HSE06 on r²SCAN geometries predicts that a Ga atom (neighbours O at 1.83, 1.83, 1.87 and 1.89 Å; nearest metal Ga at 2.93 Å; 4.3 Å from the defect) at an O vacancy with one H 2.9 Å away (charge 0; as H on metal; the missing O was bonded to 1 Ga and 3 Zn; the metals nearest to the vacant site are Zn at 1.7 Å, Zn at 1.9 Å, Ga at 3.4 Å, Zn at 3.4 Å and Ga at 3.6 Å) in amorphous Ga-Zn oxide (Ga:Zn = 1:2) (remark: a learned potential made the glass; this form is never the stable one in HSE06) has a s-orbital spin population in the atom's PAW sphere of 0.001 electrons, a p-orbital spin population in the atom's PAW sphere of 0.000 electrons and a d-projected spin population within the atomic PAW sphere of 0.000 electrons.

r²SCAN ΔSCF predicts that a Ga atom (neighbours O at 1.86, 1.88, 1.95, 1.97 and 2.12 Å; nearest metal In at 2.97 Å; 2.2 Å from the defect) at an O vacancy (charge +2; the missing O was bonded to 1 In and 2 Ga; nearest metals Ga at 2.1 Å, Ga at 2.2 Å, In at 2.8 Å, In at 3.4 Å and In at 3.5 Å) in amorphous indium gallium zinc oxide with an atomic ratio of In:Ga:Zn = 3:1:1 (remark: not checked against measurements; a learned potential made the glass; without the cell's charged background, about 0.2 eV higher per unit of positive charge) has a Ga 2p chemical shift in binding energy, referenced to the average of all Ga sites in the defect-free film of 0.09 eV.

PBEsol on r²SCAN+rVV10 geometries predicts that a shorted metal-ferroelectric-metal structure of Pca2_1 Hf0.5Zr0.5O2(001) with W(110) as top and bottom electrodes (8 cation planes thick, ordered alloy, bcc W strained to fit the film, abrupt single-domain model, polarization counted from cubic fluorite, with Ti in place of the metal of the electrode's first plane at its top interface, polarized toward the top interface) (remark: the same calculation in HSE06 missed its lab check; a band edge is near the Fermi level in r2SCAN+rVV10, so carriers may spill into the film; electrons in the film probably pin an interface's barrier) has an electron barrier height for polarization directed away from the interface of 1.14 eV, an electron barrier height for polarization directed toward the interface of 0.25 eV, a hole Schottky barrier height with polarization pointing away from the interface of 2.88 eV and a hole injection barrier at the electrode to which the polarization points of 3.77 eV.

r²SCAN ΔSCF on r²SCAN+rVV10 geometries predicts that a C atom (bonded to 3 H and C; 1.1 Å above the adsorbate-free surface's top heavy atom; one of 2 alike) of intact adsorbed SiH2(NEt2)2 on SiO2 (amorphous, dried, strained and exposed Si, free OH: 1.4/nm²) (coverage 0.69 per nm²) (remark: its lab check passed, but had no case like this; one small patch, and a learned potential made the glass; the surface is metastable, as it has a lower form; at best metastable, as a reacted form is lower) has a binding energy Eb of the carbon 1s level with respect to the vacuum level of the surface without adsorbates (calibrated to one measured line) of 290.69 eV.

TASK on r²SCAN geometries predicts that GaP (space group F-43m) doped with 3.9×10²⁰ cm⁻³ Ge occupying 1.56% of the Ga sublattice (periodic array of neutral dopants, at the undoped r2SCAN lattice, no spin-orbit coupling) (remark: not checked against measurements; its carriers are neither clearly free nor bound) has a total magnetic moment per dopant of 0.12 μB, a magnetisation projected onto the Ge atom of 0.02 μB and a spin magnetic moment on the atoms coordinating Ge of 0.03 μB.

r²SCAN on r²SCAN+rVV10 geometries predicts that an O atom (bonded to H and C, and to Al of the surface; accepting an H bond from O, donating an H bond to O) of intact adsorbed MeOH on hydroxyl-terminated alpha-Al2O3(1-102) with 4.1 terminal and 4.1 bridging OH groups per square nanometer (coverage 0.82 per nm²) has a ground-state QTAIM charge of O of -1.34 e, a net Bader charge of the core-ionized oxygen atom, core-hole charge included of -0.80 e and a Bader electrons gained by the adsorbate upon core-hole creation (overestimates the charge transfer) of 0.18.

DFT-HSE06 predicts that a Rh-on-Ti substitution (Rh_Ti) in rutile titania (P42/mnm) (charge +2, spin 3/2, about C2 symmetry, nucleus: O with 3 Ti at 1.94 to 1.99 Å, 3.44 Å from the atom with the most spin, mean of 2 alike) (remark: the ground state is unsure) has an isotropic hyperfine parameter a for ¹⁷O of -1.54 MHz, an anisotropic part b of the ¹⁷O hyperfine interaction (A∥ = a_iso + 2b) of -1.82 MHz, a net spin within the atom's Voronoi cell of 0.033 electrons, a s-orbital spin population in the atom's PAW sphere of 0.001 electrons and a p-orbital spin population in the atom's PAW sphere of 0.030 electrons.

r²SCAN+rVV10 predicts that Zn_6/ZrN(100) (clean surface) (lowest form found, unreacted with the surface) (remark: this method missed its lab check; a larger cell may hold a lower, longer shape; the flat form isn't level) has an average adatom–adatom binding energy per atom of the cluster, isolated-adatom reference (positive = attractive) of 0.35 eV, an energy per metal atom referenced to the bulk phase of the metal of 0.40 eV, a binding energy per atom relative to free atoms (positive = bound) of 1.28 eV, an energy to split into supported clusters of 4 and 2 atoms of 0.66 eV and an energy to split into supported clusters of 3 and 3 atoms of 0.97 eV.